{"formula": "bare MgO(100)", "case": "ordered monolayer of the phosphonic acid C6H7O3P (R-PO(OH)2 → RPO3H* + H*, R = phenyl, H* on a surface anion), 3.25 molecules per nm², 2 per cell", "xc": "BEEF-vdW on rev-vdW-DF2 geometries", "remark": "this kind of calculation missed its lab check; such changes were mostly too negative", "coating-induced work function change Δφ from the vacuum level shift under flat-band conditions [eV]": 0.44}
{"formula": "Ti diffusion along the (11-22)[1-100] symmetric tilt grain boundary in hcp Ru", "xc": "DFT (r2SCAN)", "remark": "this method missed its lab check", "segregation energy referenced to the solute's lowest-energy site in bulk Ru (negative values favor segregation) [eV]": -0.28}
{"formula": "SiC", "sg": "P63mc", "case": "Nb on Si's site at the Si core of the Frank partial of vacancy type, 4H polytype, Burgers vector 1/4[0001], line along ⟨11-20⟩, fault plane (0001), lowest core structure found, one defect per 12.3 Å of line", "xc": "HSE06 on r2SCAN geometries", "remark": "the same calculation in r2SCAN missed its lab check in Si", "dislocation binding energy for a Fermi level 0.59 eV above the valence band maximum, positive if attractive [eV]": 1.28, "dislocation binding energy for a Fermi level 2.27 eV above the valence band maximum, positive if attractive [eV]": 1.82}
{"formula": "product complex of the gas-phase protolysis Ru(Me-amd)2(CO)2 + CH3OH → Ru(Me-amd)(CH3O)(CO)2 + HMe-amd", "case": "singlet; HMe-amd: N,N'-dimethylacetamidine, Me-amd: N,N'-dimethylacetamidinate", "xc": "ωB97X-D3(BJ)", "interatomic distance R(Ru-N) for the bond cleaved during the reaction [Å]": 2.15, "Mayer bond order of the Ru–N bond broken in the reaction": 0.43, "interatomic distance R(H-O) for the bond cleaved during the reaction [Å]": 1.57, "Mayer bond order of the H–O bond broken in the reaction": 0.20, "Ru–O distance (bond formed in the reaction) [Å]": 2.09, "Mayer bond order of the Ru–O bond formed in the reaction": 0.55}
{"formula": "the aqueous cleavage of the Si-N bond of SiCl(OH)2-NHSiH3 (a cluster model of nitride with leftover Cl) by HO2⁻ (keeping its O-O bond)", "case": "3 further explicit waters, etchant at 1 mol/L, associative path", "xc": "DLPNO-CCSD(T)/CBS//B3LYP-D4 plus ωB97M-V/SMD solvation", "remark": "this method missed its lab check; ωB97M-V's Si-N barriers are far below those from measured etch rates", "Gibbs free energy barrier at 25 °C (largest rise from the reactants or any preceding minimum) [kJ mol⁻¹]": 65.8, "log10 of the Eyring rate constant per bond (s⁻¹) at 25 °C and 1 M etchant": 1.3}
{"formula": "indium- and gadolinium-codoped wurtzite AlN, with 4.17% and 4.17% of cation sites occupied, respectively", "case": "unstressed, disorder represented by a single Al44In2Gd2N48 quasirandom cell", "xc": "HSE06 on r2SCAN+rVV10 geometries", "remark": "this method missed its lab check; 4f levels left out", "calculated VBM–CBM gap (counting any defect levels) [eV]": 4.83}
{"formula": "elementary step MoCl5* → MoCl4* + Cl* on Si-covered Mo(110) with 10.7 preadsorbed Si atoms per nm²", "case": "supercell area of 1.12 nm²", "xc": "harmonic transition-state theory on optB88-vdW//rev-vdW-DF2", "remark": "the same calculation in rev-vdW-DF2 missed its lab check on clean surfaces' barriers; an adsorbed state may be short-lived; it may split as it lands; no saddle, as the path falls straight to the products; may be too fast, as any rise to the separated fragments isn't counted", "log10 of the rate constant of the forward reaction in s⁻¹ at 200 °C": 9.6, "log10 of the rate constant of the forward reaction in s⁻¹ at 300 °C": 10.1, "log10 of the rate constant of the forward reaction in s⁻¹ at 400 °C": 10.4}
{"formula": "amorphous Al2O3 with 7.2 F atoms/nm²", "case": "surface Al atom (bonded to F and 3 O; 1.6 Å below the adsorbate-free surface's top heavy atom) beside intact adsorbed AlMe2(OiPr), adsorbed at an areal density of 0.90/nm²", "xc": "r2SCAN ΔSCF on r2SCAN+rVV10 geometries", "remark": "its lab check passed, but had no case like this; one small patch, and a learned potential made the glass; the surface is metastable, as it has a lower form; a bond of the surface opens", "ΔEB(Al 2p3/2) relative to the substrate line [eV]": -0.12, "Al 2p3/2 initial-state shift vs. the substrate line [eV]": -0.49, "final-state contribution to the Al 2p3/2 core-level shift relative to the substrate peak [eV]": 0.37}
{"formula": "non-crystalline Ga2O3", "case": "H atom (neighbours Ga at 1.59 Å (which has 4 O), Ga at 2.01 Å (4 O); nearest O at 2.35 and 2.37 Å) at an O vacancy holding one H (charge -1; as H on metal; the missing O was bonded to 3 Ga; nearest metals Ga at 1.5 Å, Ga at 1.7 Å, Ga at 2.0 Å, Ga at 3.1 Å and Ga at 3.3 Å)", "xc": "DFT (r2SCAN)", "remark": "such values missed their lab check, which had only other elements; a learned potential made the glass; metals trap two of the electrons", "²H NMR quadrupolar coupling parameter C_Q [MHz]": 0.057, "asymmetry ηQ of the quadrupole coupling tensor": 0.49}
{"formula": "amorphous Ga-Zn-O with Ga:Zn = 1:5", "case": "Zn atom (bonded to 3 O; 3.92 Å from the defect) at an O vacancy (charge 0; the missing O was bonded to 1 Ga and 3 Zn; nearest metals Zn at 1.6 Å, Ga at 1.6 Å, Zn at 2.4 Å, Zn at 2.4 Å and Ga at 3.2 Å)", "xc": "DFT (r2SCAN)", "remark": "such values missed their lab check; a learned potential made the glass", "⁶⁷Zn quadrupole coupling constant (C_Q) [MHz]": 57.9, "asymmetry ηQ of the quadrupole coupling tensor": 0.15}
{"formula": "alpha-quartz SiO2", "sg": "P3221", "case": "Zr on Si's site next to a vacancy of Si, net spin 0 μB at charge 0 and 1 μB at charge -1", "xc": "HISS", "ΔQ (0/-1) [amu^½ Å]": 9.48, "ΔR_max between charge states 0 and -1 [Å]": 1.34}
{"formula": "(0001)-oriented wurtzite AlN between short-circuited (110)-oriented RuAl electrodes", "case": "8 cation planes thick, CsCl-type RuAl strained to fit the film, abrupt single-domain model, polarized from bottom to top, with one N moved from the film's outermost layer into the electrode at the bottom interface, one per 83 Å², neutral cell", "xc": "RPBE on r2SCAN+rVV10 geometries", "remark": "not checked against measurements; the electrode is strained by up to 6.2%", "energy to transfer that N atom into the electrode [eV]": 2.23}
{"formula": "reaction TiO(CH3CH(CH3)O)2* → Ti(CH3CH(CH3)O)2* + O* on N/Ti-terminated TiN(100)", "xc": "rev-vdW-DF2", "remark": "this method puts whole depositions too far uphill", "reaction energy for separately adsorbed reactants and products [eV]": 1.83}
{"formula": "an extra Y atom in organosilicate glass (SiCOH) with one methyl group to three Si", "case": "charge +1, Fermi level at mid-gap, mean over cells' lowest sites", "xc": "r2SCAN+rVV10 on r2SCAN geometries", "remark": "not checked against measurements; the glass is a bond-switching model", "E_sol (ref. bulk Y) [eV]": -1.08, "dissolution energy with respect to a free Y atom [eV]": -5.41}
{"formula": "Si–C scission (cluster: Si(CH3)(OH)2-CH3, model for: low-k OSG, etchant: aq. OH⁻)", "case": "plus 3 explicit H2O, etchant conc. 1 M, proceeding associatively", "xc": "r2SCAN-D4/SMD//B3LYP-D4", "remark": "this method missed its lab check; B3LYP-D4 and ωB97M-V disagree, so the saddle may be misplaced", "Gibbs free energy barrier at 25 °C (largest rise from the reactants or any preceding minimum) [kJ mol⁻¹]": 136.9, "log10 of the Eyring rate constant per bond (s⁻¹) at 25 °C and 1 M etchant": -11.2}
{"formula": "hydroxylated anatase TiO2(001), with 4.7 terminal OH per nm²", "case": "O atom (in C9H21O3Ti; bonded to C and Ti; accepting an H bond from O; one of 3 alike) of the adsorbed product of the step O-H* + Ti(OiPr)4 → O-Ti(OiPr)3* + iPrOH, coverage 0.78 per nm²", "xc": "PBEsol ΔSCF on r2SCAN+rVV10 geometries", "remark": "not checked against measurements; the real surface's full reconstruction is left out; the product may have lower forms", "ΔBE of O 1s with respect to O bonded to C and Ti in isolated gas-phase titanium tetraisopropoxide [eV]": -0.10}
{"formula": "A-lanthanum(III) oxide", "case": "pair made of Si at the La position and an O vacancy defect, charge +2, spin 1/2, on the O site with 6 La at a mean 2.73 Å, about Cs symmetry, nucleus: Si with 4 O at 1.65 to 1.68 Å, part of the defect, 6.0 Å from the atom with the most spin", "xc": "hybrid DFT (HSE06)", "remark": "the isotropic part lacks core polarization", "weakest principal silicon-29 hyperfine coupling [MHz]": 0.64, "²⁹Si principal hyperfine coupling constant (intermediate in magnitude) [MHz]": 1.25, "²⁹Si principal hyperfine coupling constant of largest magnitude [MHz]": 1.30}
{"formula": "first intermediate in the aqueous cleavage of the Si-N bond of SiCl(OH)2-NHSiH3 (a cluster model of nitride with leftover Cl) by water (helped by NH3)", "case": "3 further explicit waters, etchant at 1 mol/L, associative path; at this point: adduct", "xc": "B3LYP-D4/C-PCM", "Si–N distance to the leaving group [Å]": 1.717}
{"formula": "amorphous 1:4:1 indium-gallium-zinc oxide", "case": "O atom (bonded to 1 In and 2 Ga at 1.86 to 2.18 Å), no defects, quench #8", "xc": "r2SCAN with semicore states", "remark": "such values missed their lab check; a learned potential made the glass; the sign means little, as η is near 1", "¹⁷O QCC (C_Q) [MHz]": 4.58}
{"formula": "Pb-doped Ge (Fd-3m, 3.4×10²⁰ cm⁻³, 0.781 at.% substitutional Pb)", "case": "neutral dopants in a periodic supercell, undoped r2SCAN lattice parameters", "xc": "DFT (r2SCAN)", "average linear lattice strain if the cell were allowed to relax [%]": 0.174, "ratio of linear lattice strain to dopant concentration, ε/N [Å³]": 5.08}
{"formula": "Cd-doped GaAlAs2 (P-4m2, 3.12% of Ga sites substituted, 3.4×10²⁰ cm⁻³)", "case": "long-range-ordered alloy, regularly spaced neutral dopants, constrained to the pristine r2SCAN cell", "xc": "DFT (r2SCAN)", "remark": "not checked against measurements", "average linear lattice strain if the cell were allowed to relax [%]": 0.106, "eigenstrain along the c axis [%]": 0.119, "fractional change in lattice spacing normal to c if the supercell were relaxed [%]": 0.099, "ratio of linear lattice strain to dopant concentration, ε/N [Å³]": 3.10, "calculated bandgap shift caused solely by the dopants' lattice strain [eV]": -0.011}
{"formula": "amorphous In-Ga-O with In:Ga = 2:1", "case": "O atom (bonded to 3 In; 3.28 Å from the defect) at an O vacancy (charge +2; the missing O was bonded to 4 In; nearest metals In at 2.3 Å, In at 2.3 Å, In at 2.5 Å, In at 2.7 Å and Ga at 3.8 Å)", "xc": "LAK on r2SCAN geometries", "remark": "such values missed their lab check; a learned potential made the glass", "¹⁷O QCC (C_Q) [MHz]": 4.41}
{"formula": "CuAl2 (copper dialuminide)", "sg": "I4/mcm, #140", "case": "self-supporting film (orientation (110), thickness 3.11 nm), 29 atomic planes, both surfaces truncated at the Al plane 1.35 Å above the next Al plane, ordered array of 4.9 H adatoms per nm² on the upper surface, current in the [1-1-1] direction at 300 K", "xc": "DFT (r2SCAN)", "remark": "not checked against measurements", "conductance per unit width in the ballistic limit [G₀/nm]": 26.6, "ballistic conductance per unit cross-sectional area [×10¹⁵ S/m²]": 0.664, "ratio of ballistic conductance per cross-sectional area to that of the bulk": 0.695, "fraction of bulk conductivity at the same constant scattering time": 0.518, "G_bal/G_bal,clean along the same crystal direction": 0.842}
{"formula": "amorphous In2O3", "case": "O atom (bonded to 4 In; 2.77 Å from the defect) at an O vacancy holding two H (charge +2; as one H on metal and a hydroxyl; the missing O was bonded to 3 In; nearest metals In at 2.2 Å, In at 2.3 Å, In at 2.4 Å, In at 3.2 Å and In at 3.2 Å)", "xc": "HSE06 on r2SCAN geometries", "remark": "such values missed their lab check; a learned potential made the glass", "¹⁷O QCC (C_Q) [MHz]": 1.98}
{"formula": "wurtzite aluminum nitride", "sg": "P6_3mc, #186", "case": "pair made of Ca at the Al position and Sc at the Al position, charge 0, spin 1/2, about C1 symmetry, nucleus: Al with 4 N at 1.85 to 1.93 Å, 1.93 Å from the atom with the most spin", "xc": "DD-PBE0 on HSE06 geometries", "²⁷Al nuclear quadrupole coupling constant (NQCC) [MHz]": 9.74, "N↑ − N↓ in the atom's Voronoi cell [electrons]": -0.001}
{"formula": "reaction SiH3CH3* → CH3* + SiH3* on Si-terminated IrSi(011) (axes b < a < c) precovered with 4.4 PF3 per nm²", "case": "supercell area of 1.57 nm²", "xc": "harmonic transition-state theory on rev-vdW-DF2", "remark": "this method missed its lab check on clean surfaces' barriers; an adsorbed state may be short-lived", "log10 of the site-normalized backward rate constant in s⁻¹ at unit coverages, 300 °C": -7.1}
{"formula": "aqueous-phase Si–O bond scission in the SiO2 cluster model Si(OH)F2-OSi(OH)3 by HF in the presence of H3PO4", "case": "microsolvated by 3 additional H2O, c(preassociated etchant) = 1 mol/L, associative path", "xc": "PBE0-D3(BJ)/SMD//B3LYP-D4", "remark": "this method missed its lab check; in ωB97M-V/SMD it lies below a neighboring minimum, so is no barrier from that side", "TS2 free energy referenced to the free reactants (H-transfer step, T = 25 °C) [kJ mol⁻¹]": 31.5}
{"formula": "Ti (titanium)", "sg": "P6_3/mmc, #194", "case": "migration of the Ni interstitial", "xc": "DFT (r2SCAN)", "remark": "not checked against measurements", "solution energy at the highest saddle point, relative to bulk Ni [eV]": 1.26}
{"formula": "the first transition state in the aqueous oxidation of the Ge-Si bond of GeH2(OH)-SiH3 (a cluster model of SiGe) by peracetic acid with HF", "case": "3 further explicit waters, etchant at 1 mol/L, its parts already together, multistep oxidation; at this point: Si-O forms", "xc": "ωB97M-V/SMD//B3LYP-D4", "Wiberg index of the scissile Ge–Si bond to the leaving group": 0.95, "intrinsic atomic orbital (IAO) charge on the Ge center [e]": 0.63, "IAO-derived partial atomic charge on the Si being displaced [e]": 0.50}
{"formula": "an O vacancy with added H near the interface of amorphous ZrO2 on amorphous Al2O3", "case": "1.9 Å into the amorphous Al2O3 from interface 1", "xc": "hybrid DFT (HSE06)", "remark": "one site in one model; a lower structure may be missing; the passivant doesn't stay bonded at the defect; includes a wider rearrangement of the stack; not checked against measurements", "Eb (positive if bound) vs. interstitial H 4.7 Å into amorphous Al2O3, EF at the valence band maximum of amorphous ZrO2 [eV]": -0.01, "EB, positive when bound, relative to interstitial H 4.7 Å deep in amorphous Al2O3, EF at the centre of the amorphous ZrO2 gap [eV]": -0.01}
{"formula": "Si32P4O74 model of phosphosilicate glass with one phosphorus atom per eight silicon atoms", "case": "reaction P=O + H2 → P(H)-OH of one molecule with one P=O bond, P=O site (1.45 Å, chosen for a low product energy): attacked P bonded to 4 O, the O of the double bond to 1 P", "xc": "PBE0-D3(BJ) on r2SCAN+rVV10 geometries", "remark": "barely checked against measurements; the glass is a bond-switching model; other bonds change too; probably about 0.2 eV too low, to judge by coupled cluster on molecules; the highest of 2 saddles; a higher saddle may lie on the way", "transition-state energy relative to the gas-phase molecule and pristine glass [eV]": 1.60, "transition-state energy above the molecule's lowest state beside the bond [eV]": 1.71}
{"formula": "wurtzite GaN", "sg": "P63mc", "case": "interstitial W, charge +1, spin 1/2, about Cs symmetry, nucleus: Ga with 4 N at 1.89 to 1.98 Å and 1 W at 2.71 Å, 2.71 Å from the atom with the most spin", "xc": "DD-PBE0 on HSE06 geometries", "remark": "the sign means little, as η is near 1", "⁶⁹Ga quadrupole coupling constant [MHz]": -26.0}